Within DFT (r2SCAN), an In atom (bonded to 5 O; 3.51 Å from the defect) at an O vacancy holding two H (charge 0; as two H on metals; the missing O was bonded to 2 In and 1 Zn; nearest metals Zn at 2.0 Å, In at 2.2 Å, In at 2.5 Å, Zn at 2.7 Å and In at 3.5 Å) in amorphous In-Zn oxide (In:Zn = 5:1) (remark: such values missed their lab check, which had only other elements; a learned potential made the glass; includes a lasting rearrangement of the glass) is found to have a quadrupole coupling C_Q of ¹¹⁵In of -176 MHz and a field-gradient asymmetry η of 0.45.

Within HSE06 on r2SCAN geometries, an In atom (bonded to 5 O; 3.31 Å from the defect) at an O vacancy holding one H (charge -1; as H on metal; the missing O was bonded to 2 Ga and 1 Zn; nearest metals Ga at 1.6 Å, Zn at 1.7 Å, Ga at 1.9 Å, Ga at 2.9 Å and Zn at 3.4 Å) in amorphous In-Ga-Zn-O (In:Ga:Zn = 1:3:2) (remark: such values missed their lab check, which had only other elements; a learned potential made the glass; it may ionize in a larger cell; metals trap two of the electrons, and in HSE06 such forms are almost never as stable as charge +1) is found to have a quadrupole coupling C_Q of ¹¹⁵In of -323 MHz.

An In atom (bonded to 5 O; to 6 O without the defect; 2.04 Å from the defect) at an O vacancy (charge 0; the missing O was bonded to 1 In, 1 Ga and 2 Zn; nearest metals Zn at 1.6 Å, Zn at 1.6 Å, In at 2.0 Å, Ga at 2.3 Å and Zn at 3.3 Å) in amorphous In-Ga-Zn-O (In:Ga:Zn = 2:1:3) was studied in DFT (r2SCAN) (remark: such values missed their lab check, which had only other elements; a learned potential made the glass), where its quadrupole coupling C_Q of ¹¹⁵In equals 272 MHz and its field-gradient asymmetry η equals 0.63.

An In atom (bonded to 5 O at 2.05 to 2.47 Å) in amorphous In-Ga-Zn oxide (In:Ga:Zn = 3:1:1) (defect-free, quenched sample 7) was studied in DFT (r2SCAN) (remark: such values missed their lab check, which had only other elements; a learned potential made the glass), where its quadrupole coupling C_Q of ¹¹⁵In equals -328 MHz and its field-gradient asymmetry η equals 0.52.